DFT results

| Crystal | Space group | System | Theory | Cell length a [angstrom] | Lattice parameter c [angstrom] | ρ [g cm⁻³] | Average distance from each atom to its closest neighbor [angstrom] | Volume strain ε_V [%] |
|---|---|---|---|---|---|---|---|---|
| tetragonal lanthanum orthoarsenate | I41/amd, No. 141 | at p = 4 GPa | DFT-LDA | 7.225 | 6.476 | 5.458 | 1.807 | -2.850 |